First-principles data

formula; case; theory; remark; mean electron affinity χ of the two faces, referenced to the bulk conduction band minimum [eV]
unsupported (-101) nanosheet comprising 8 cationic layers of m-HfO2 (P21/c); adsorbate-free (1 × 2) surface unit cell; one-shot HSE06 on r²SCAN+rVV10 orbitals and geometries; "not checked against measurements; the k-mesh can miss a band edge"; 2.02